First-principles data

Task: estimate the PET-OMat-S+D3(BJ) (machine-learned potential) result for ScIn2N3 (space group Cmc21, no. 36).
Answer: volume 15.2 Å³/atom

Q: What does MACE-MPA-0+D3(BJ) (machine-learned potential) give for Si3Ge3N8 (space group Cc, no. 9)?
A: The shear modulus (Hill average) is 104.6 GPa and the Young's modulus (Hill average) is 265.3 GPa.

Task: estimate the PBEsol result for Nb2C(100) (space group Pnma, no. 62) (5.4 Å thick layer).
Answer: surface energy 3.38 J/m2

Q: What does HSE06@PBE give for the (111) surface of Ca2Si (space group Fm-3m) (4.1 Å film)?
A: The computed smallest direct gap is 1.379 eV.
In experiments on bulk Ca2Si (Pnma), the band gap is 0.9 eV (298 K).

Task: estimate the PBE result for a neutral W vacancy (site 1 of 3) in W3MoS2Se6 (space group Pm) (24-atom cell, from the pure elements) (remark: doubtful: it includes the strain energy of another functional's geometry).
Answer: formation energy 4.69 eV

Q: What does revPBE give for Na4SeS (space group P4/mmm)?
A: The volume is 26.2 Å³/atom.

Q: What does PBE give for orthorhombic Ni2Si(100) (5.0 Å thick layer)?
A: The surface energy is 1.77 J/m2.

Task: estimate the PET-OMAD-S (machine-learned potential) result for neutral V_Si in SiGe (space group Iba2, no. 45) (32-site supercell, μ_Si at the Si-rich limit).
Answer: formation energy 1.18 eV

Q: What does MACE-MPA-0 (machine-learned potential) give for BaSrTi2O6 (space group Cm, no. 8)?
A: The volume is 12.9 Å³/atom.

Q: What does PBEsol give for GaAl2As2P(11-20) (space group P3m1, no. 156) (7.9 Å thick layer)?
A: The electron affinity is 4.30 eV.

Q: What does PBEsol give for GeSn2N4 (space group P21/m)?
A: The lowest optical phonon at the zone centre (negative if imaginary) is 61.83 cm⁻¹.

Q: What does SevenNet-l3i5 (machine-learned potential) give for BaCoNiAs2 (space group I-4m2) (remark: without LO-TO splitting)?
A: The highest zone-center phonon is 221 cm-1.